Computed values

Q: What does harmonic transition-state theory on rev-vdW-DF2 give for decomposition of adsorbed CCHCHCC to adsorbed CHCC and adsorbed CHC on the Mo(110) surface (remark: this method missed its lab check on barriers)?
A: The log10 of the forward rate constant in s⁻¹ at 200 °C is 2.7, the log10 of the forward rate constant in s⁻¹ at 300 °C is 4.6, the log10 of the forward rate constant in s⁻¹ at 400 °C is 5.9 and the log10 of the reverse rate constant in s⁻¹ at 300 °C, per site at unit coverages is 0.9.

Q: What does r²SCAN give for fcc Ir Σ9 (114)[1-10] symmetrical tilt grain boundary with S impurity (most favorable segregation site, 1 solute per 1.25 nm²)?
A: The distance between the sulfur solute and its closest iridium neighbor is 2.23 Å, the q_Bader of the S solute is -0.28 e and the Voronoi atomic volume of segregated S is 12.1 Å^3.

Q: What does HSE06 + transition-state theory with a kT/h prefactor give for a regular Hf-O bond near the interface of HfO2/nitrided SiO2 on Si(001) (1.1 Å into the amorphous SiO2 from interface 2, the first interface of SiO2 with HfO2, total charge 0, reaction: Hf-O + H2 → Hf-H + H-O) (remark: one path at one site in one model; the bonds that change differ from those named; an end point may not be fully relaxed; not checked against measurements)?
A: The log10 of the forward rate constant (s⁻¹) from the ZPE-corrected barrier at 125 °C is -18.8, the log10 of the forward rate constant (s⁻¹) from the ZPE-corrected barrier at 400 °C is -5.6, the log10 of the ZPE-corrected reverse rate constant in s⁻¹ at 125 °C is 3.8 and the log10 of the ZPE-corrected reverse rate constant in s⁻¹ at 400 °C is 7.7.

Task: estimate the r²SCAN result for a Ga atom (bonded to 4 O; 3.01 Å from the defect) at an O vacancy holding one H (charge -1; as H on metal; the missing O was bonded to 4 In; nearest metals In at 1.9 Å, In at 2.0 Å, In at 2.5 Å, In at 2.7 Å and Ga at 3.6 Å) in amorphous InGaZnO4 of low density (5.53 g/cm³) (remark: not checked against measurements; a learned potential made the glass; metals trap two of the electrons, and in HSE06 such forms are almost never as stable as charge +1; includes a lasting rearrangement of the glass; without the cell's charged background, about 0.2 eV higher per unit of positive charge; with the core hole its sign may differ).
Answer: initial-state contribution to the Ga 1s binding energy shift from the average over Ga atoms in the defect-free film -0.08 eV and Ga 1s binding energy shift in the initial-state approximation, relative to the same atom without the defect -0.19 eV

Q: What does ωB97M-V/C-PCM//B3LYP-D4 give for the aqueous cleavage of the Si-O bond of Si(OSiH3)(OH)2-OSiH3 (a cluster model of SiO2) by H3PO4 (3 further explicit waters, etchant at 1 mol/L, associative path) (remark: this method missed its lab check; in ωB97M-V/SMD it lies below a neighboring minimum, so is no barrier from that side)?
A: The activation free energy ΔG‡ from the isolated reactants to TS1 at 25 °C (H transfer with formation of the Si-O bond) is 46.2 kJ/mol and the G(TS3, Si-O breaking) − ΣG(isolated reactants) at 25 °C is 52.3 kJ/mol.

Task: estimate the B2GP-PLYP-D3(BJ)//ωB97X-D3(BJ) result for the gas-phase dissociative ionization e⁻ + TaCl4(OiPr) → TaCl4⁺ + OiPr + 2 e⁻ (remark: not checked against measurements).
Answer: thermochemical onset at 0 K 11.47 eV

Q: What does ωB97M-V/SMD//B3LYP-D4 give for aqueous-phase scission of the silicon–oxygen bond in Si(OSiH3)3-OH (a molecular model for SiO2) by H2O2 (whose oxygen–oxygen bond stays intact) (microsolvated by 3 extra waters, 1 mol/L etchant, associative route) (remark: this method missed its lab check)?
A: The free energy of activation ΔG_act (25 °C, max. rise from reactants or any prior minimum) is 87.9 kJ/mol, the log10 of the pseudo-first-order Eyring rate constant per bond in s⁻¹ at 25 °C and 1 mol/L etchant is -2.6 and the log_10 of the second-order transition-state theory rate constant per bond in M⁻¹ s⁻¹ (25 °C, dilute limit) is -2.6.

Q: What does r2SCAN-D4//ωB97X-D3(BJ) give for the gas-phase dissociative ionization e⁻ + SbHMe → SbMe + H⁺ + 2 e⁻ (remark: not checked against measurements)?
A: The thermochemical onset at 0 K is 16.20 eV.

Q: What does ωB97M(2)//PBE0-D3(BJ) give for the gas-phase reaction Al(CH3CH(CH2)CH3)2(EtCp) → AlH(CH3CH(CH2)CH3)(EtCp) + CH3C(CH2)CH3 (remark: the same calculation in ωB97M-V missed its lab check)?
A: The 298 K enthalpy of reaction is 102.6 kJ/mol.

Q: What does HSE06 on r2SCAN+rVV10 geometries give for Ga-doped wurtzite Al0.75Sc0.25N with Ga on 16.7% of cation sites (Al28Sc12Ga8N48 SQS (one configuration), (0001) film strained biaxially by -2%, homogeneous +P to -P or reverse switching through the layered hexagonal structure) (remark: not checked against measurements)?
A: The ferroelectric switching barrier is 482.1 meV per formula unit.

Task: estimate the PBE0-D3(BJ)//ωB97X-D3(BJ) result for the ionizing collision of an electron with a free CF3CF2CHF2 molecule producing CHF2CFCF3 + F⁺ + 2e (parent molecule: 1,1,1,2,2,3,3-heptafluoropropane).
Answer: thermochemical onset at 0 K 22.21 eV

Q: What does r2SCAN+rVV10//rev-vdW-DF2 give for CHCHCHC* dissociation into CHCHC* + CH* on the silicon-terminated (210) surface of HfSi (b < c < a setting) (remark: the same calculation in rev-vdW-DF2 missed its lab check)?
A: The energy barrier for the surface reaction from the adsorbed initial state is 1.42 eV.

Task: estimate the rev-vdW-DF2 result for CH2CC/Ru(0001).
Answer: net Bader charge of the adsorbate -0.74 e, change in work function due to adsorption of one adsorbate per 1.02 nm² -0.25 eV and top harmonic vibrational frequency of the adsorbed species 3070 1/cm

Q: What does binary-encounter-Bethe (BEB) theory on Hartree-Fock orbitals with an ωB97M-V threshold give for gaseous HfCpMe3 (name: (cyclopentadienyl)trimethylhafnium) (remark: not checked against measurements; Hartree-Fock's electronic state may differ from DFT's)?
A: The maximum total electron-impact ionization cross section is 24.2 Å² and the electron energy at which the ionization cross section peaks is 72 eV.

Task: estimate the r²SCAN result for fcc Rh(111) with an ordered (1×1) H monolayer ((1×1) slab) (remark: not checked against measurements; the layer's order was imposed; the layer has no moiré or disorder to scatter from).
Answer: interband share of electron reflection 0.36

Q: What does HSE06 give for a vanadium-on-yttrium substitution in bixbyite yttrium(III) oxide (substitutional on Wyckoff letter d (multiplicity 24), surrounded by 6 oxygen atoms averaging 2.28 Å away) (remark: this method missed its lab check on levels)?
A: The no-phonon line energy for electron trapping by the defect in charge state +1 is 3.00 eV, the lattice relaxation energy for electron capture by the +1 charge state is 1.39 eV, the mean phonon energy Eph for capture of an electron by the +1 charge state is 71 meV, the lower bound to the Huang-Rhys S factor for electron capture at a centre in charge state +1 is 19.6, the classical electron capture barrier ΔEb (initial charge +1) is 0.47 eV and the free-to-bound emission peak (radiative electron capture, initial q = +1) is 1.61 eV.

Q: What does LAK on r2SCAN geometries give for a Ga atom (bonded to 4 O; to 5 O without the defect; 2.48 Å from the defect) at an O vacancy (charge +2; the missing O was bonded to 4 Ga; nearest metals Ga at 2.2 Å, Ga at 2.2 Å, Ga at 2.5 Å, Ga at 2.7 Å and Ga at 3.5 Å) in In-Ga-O in the amorphous phase (In:Ga at. ratio 1:5) (remark: such values missed their lab check; a learned potential made the glass)?
A: The ⁷¹Ga QCC (C_Q) is 31.4 MHz.

Q: What does r2SCAN on HSE06 geometries give for substitutional yttrium (Y_Si) in diamond cubic silicon (charge 0, spin 1/2, about C1 symmetry, nucleus: Si with 4 Si at 2.36 to 2.37 Å, 3.07 Å from the atom with the most spin, mean of 2 alike) (remark: sensitive to the k-mesh; the isotropic part lacks core polarization)?
A: The ²⁹Si Fermi contact term is -31.5 MHz and the anisotropic HF interaction constant b for ²⁹Si (defined by A∥ = a + 2b) is -1.57 MHz.

Q: What does r²SCAN give for an O vacancy near the interface of SiO2 on Si0.5Ge0.5(001) strained to Si (4.5 Å into the amorphous SiO2 from interface 2, at a site bonded to 2 Si, Fermi level at the VBM of Si0.5Ge0.5, against O2 molecules) (remark: one site in one model; not converged with the cell's size; not checked against measurements)?
A: The defect formation energy in charge state +2 is 9.14 eV.

Task: estimate the r²SCAN result for wurtzite AlN with Zr on 6.25% of the cation sites and compensating vacancies on 2.08% of the cation sites ((0001) film at 0% biaxial strain, one quasi-random Al44Zr3N48 cell) (remark: the same calculation in r2SCAN+rVV10 missed its lab check).
Answer: electromechanical coupling factor kt² 11.4 %

Task: estimate the LAK ΔSCF on r2SCAN geometries result for a Ga atom (neighbours O at 1.79, 1.84, 1.85 and 1.90 Å; nearest metal Zn at 2.79 Å) in amorphous 5:1:6 indium-gallium-zinc oxide (quenched structure 2, no defects) (remark: not checked against measurements; a learned potential made the glass).
Answer: Ga 2p chemical shift in binding energy, referenced to the average of all Ga sites in the defect-free film -0.17 eV

Task: estimate the r2SCAN + spin-orbit coupling + Boltzmann transport with a constant relaxation time result for rhombohedral AgMo6S8 (No. 148) (cell and coordinates from the r²SCAN meta-GGA) (remark: the same calculation in r2SCAN missed its lab check on Hall coefficients for a constant mean free path).
Answer: ordinary Hall coefficient R0 at 295 K in a weak field parallel to a (negative for electron-like carriers) -2.39 ×10⁻¹⁰ m³/C, ordinary weak-field Hall coefficient at 295 K with the field along the c axis (negative for electron-like carriers) -1.29 ×10⁻¹⁰ m³/C and low-field ordinary Hall constant at 295 K, averaged over field directions (positive if hole-like) -2.02 ×10⁻¹⁰ m³/C

Task: estimate the rev-vdW-DF2 result for the reaction Al(acac)I* → AlI* + acac* on Al/Co-terminated CoAl(110) (acac: acetylacetonate) (remark: the saddle has no imaginary mode on a rigid slab; DFT didn't follow the whole path).
Answer: length of the breaking Al-O bond in the transition state 2.35 Å, net Bader charge of the adsorbate at the transition state -1.18 e and zero-point energy correction to the forward activation energy -0.07 eV

Task: estimate the ωB97M-V//PBE0-D3(BJ) result for the gas-phase reaction AlH2Et → AlH + C2H6 (remark: not checked against measurements).
Answer: Δ‡H at 298 K (one step) 251.4 kJ/mol, GTS − G_reactants at 298 K and 1 bar, single step 256 kJ/mol, GTS − G_reactants at 500 K and 1 bar, single step 259 kJ/mol and GTS − G_reactants at 700 K and 1 bar, single step 262 kJ/mol

Q: What does PBEsol give for migration of the ruthenium interstitial in alpha-aluminium oxide (path: the lowest for long-range travel within one plane, charge +1) (remark: not checked against measurements)?
A: The activation barrier for hopping is 2.71 eV.

Task: estimate the r2SCAN+rVV10 result for the reaction Si-H* + HfCl4 → Si-Cl* + HfHCl3 on Si-H/NH-terminated β-Si3N4(0001) (6.0 and 6.0 nm⁻², respectively) (simulation cell cross-section 1.50 nm²).
Answer: Bader net atomic charge of the reacting Si at the saddle point 3.08 e, Bader net atomic charge of the reacting H at the saddle point -0.67 e, Bader net atomic charge of the reacting Hf at the saddle point 2.40 e and Bader net atomic charge of the reacting Cl at the saddle point -0.69 e

Task: estimate the r2SCAN with HSE06 band edges result for Zr on Ti's site in cubic SrTiO3 (Pm-3m) (in the growth that favours it most, with chemical potentials relative to the elements of -9.56 eV for Zr and -8.87 eV for Ti) (remark: not checked against measurements).
Answer: formation energy in the 0 charge state with the Fermi level at the valence band maximum 0.41 eV and midgap formation energy 0.41 eV

Q: What does r2SCAN+rVV10 give for the band of the antisymmetric deformation of CH3 bonded to N (12 modes per cell) at the reacting site after the step O-H* + Hf(NMe2)4 → O-Hf(NMe2)3* + HNMe2 on (2×1)-reconstructed Ge(100) surface with each dimer capped by one OH and one H and all OH on the same side of the row (supercell cross-section 1.3 nm²) (remark: not checked against measurements; this method's intensities are noisy on Si and Ge, and weak ones by twofold or more; the product may have lower forms)?
A: The IIR per cell (E ⊥ surface) is 18 km/mol.

Task: estimate the ωB97M-V//ωB97X-D3(BJ) (ωB97X-V for some structures) result for the gas-phase ligand exchange RuOF4 + Al(CH3)3 → RuO(CH3)F3 + Al(CH3)2F (remark: not checked against measurements).
Answer: activation enthalpy ΔH‡ at 298 K for the singlet pathway from isolated reactants -27.9 kJ/mol

Task: estimate the r²SCAN result for a Si dangling bond (backed by two N and one O) with B in place of the Si near the interface of SiO2 on Si3N4 (0.7 Å from interface 2 on the amorphous Si3N4 side) (remark: one site in one model; not checked against measurements).
Answer: passivation reaction energy (negative if exothermic) exchanging atoms with α-rhombohedral B and Si (Fermi level at mid-gap of amorphous Si3N4) -1.60 eV

Task: estimate the HSE06 result for interstitial Pt in zinc-blende GaAs (F-43m).
Answer: nearest-neighbour Pt–As distance, charge state +2 2.45 Å, nearest-neighbour Pt–As distance, charge state +1 2.47 Å and nearest-neighbour Pt–Ga distance, charge state 0 2.40 Å

Q: What does ωB97M-V//ωB97X-D3(BJ) give for bond scission in a free Si2H5(NiPr2) molecule to form NiPr2 and Si2H5 (parent molecule: (diisopropylamino)disilane) (remark: not checked against measurements)?
A: The bond strength (BDE, 0 K) is 3.67 eV.